First-principles data

Crystal  Space group  System  Theory  Remark  Result
ZrHf$_4$STe$_9$  Cm  freestanding sheet, 2 monolayers  vdW-DF3-opt2  -  work function Φ 5.04 eV
TaK$_7$As$_4$  Pmn2$_1$  neutral vacancy on the As sublattice (VAs) (8-fold site), 24-atom supercell, referenced to the pure elements  SevenNet-l3i5 (machine-learned potential)  -  ΔE$_f$ 2.50 eV
Sc$_4$As$_2$PSe  P4/mmm  -  HSE  -  cell volume per atom 19.8 Å³/atom
Cu$_5$Mg(110) slab  C2/m  10.0 Å slab  WC  -  work function Φ 4.36 eV
MnAu2Ga  Fm-3m  -  GGA-PBEsol  -  magnetic moment 0.98 μ_B/atom
Zn$_2$PdBa(110) slab  Cmcm  11.8 Å slab  r²SCAN  -  work function Φ 3.56 eV
PdTi(110) slab  P4/mmm  21.7 Å slab  GGA-PBEsol  -  E$_{surf}$ 2.14 J/m²
Nb$_8$Ti  I4/mmm  Mo-for-Nb substitution (MoNb) (next to 6 Nb and 2 Ti), 1/24 substitution  GGA-PBEsol  -  substitution energy -0.25 eV
Zr$_6$N$_5$  C2/m  -  HISS  -  theoretical E$_{gap}$ 0.00 eV
CuAg$_4$Mg$_5$  P4/mmm  Zn-for-Ag substitution (ZnAg) (8-fold site), 1/16 substitution  r²SCAN  -  lattice parameter a 3.218 Å; unit-cell edge length c 16.82 Å; ⟨d$_{NN}$⟩ (dopant site, 8-fold coordination) 2.850 Å; relative variation of the volume per atom -0.250 %
CsZnInCl6  P312  -  GGA-PBEsol  -  cell volume per atom 31.1 Å³/atom
WFeO$_4$Cl  P4/nmm  freestanding sheet, 1-layer-thick film  rVV10  not the ground state  magnetic moment 0.71 μ_B/atom